First-principles data

the reaction AlH(N(CH3)3)* → Al(N(CH3)3)* + H* on Ni(111) / rev-vdW-DF2 (remark: this method missed its lab check) / E_a from the adsorbed reactant: 0.01 eV
iridium (Ir) (Fm-3m), unsupported Ø 0.97 nm nanowire with [110] axial orientation, made, periodic cell of 14 atoms, current parallel to the wire, at 300 K / RPBE on rescaled r²SCAN geometries (remark: not checked against measurements; functionals differ widely on its moments) / ballistic conductance for a Fermi level shift of -0.2 eV: 16.2 G₀ / ballistic conductance for a Fermi level shift of -0.1 eV: 17.8 G₀ / ballistic conductance for a Fermi level shift of +0.1 eV: 17.4 G₀ / ballistic conductance for a Fermi level shift of +0.2 eV: 15.8 G₀